Calculated properties

When LaNiIrGe₂ [I4̄m2] is calculated with DFT-r2SCAN, the wavelength of the dip in reflectivity is 720 nm and the reflectance at the dip is 42 %.